Computed values

| Crystal | Space group | Case | Functional | Remark | E_ads(COOH) − E_ads(HCOO) (RPBE) [eV] |
|---|---|---|---|---|---|
| InCdCuAgS4 | I-4 | slab: large | RPBE | −0.63 eV on another face | -0.91 |